Calculated properties

compound & symmetry & theory & result \\
\hline
FrRbS4 & C2/m & GGA-PBEsol & mean nearest-neighbour distance of S 2.025 Å \\
CaAg$_{2}$SiSeS$_{3}$ & P1 & HSE & mean nearest-neighbour distance of S 2.127 Å \\
LaHTeS & Pm & GGA-PBEsol & mean nearest-neighbour distance of S 2.102 Å \\
Cd$_{3}$Al$_{3}$Sb$_{3}$S$_{2}$O & Cm & r²SCAN & mean nearest-neighbour distance of S 2.272 Å; mean nearest-neighbour distance of O 1.784 Å \\
NaLi$_{2}$Se$_{3}$S$_{6}$ & Imm2 & r²SCAN & mean nearest-neighbour distance of S 2.138 Å \\